Computed values

According to HSE06 hybrid DFT, a pair made of a strontium-on-hafnium substitution and a strontium-on-hafnium substitution in monoclinic hafnium dioxide (P2_1/c) (remark: the host may rearrange around Sr_Hf–Sr_Hf(0)) has a metastable (−/0) thermodynamic transition level above the valence band edge of 1.42 eV and a metastable (−/0) thermodynamic transition level below the conduction band edge of 4.27 eV.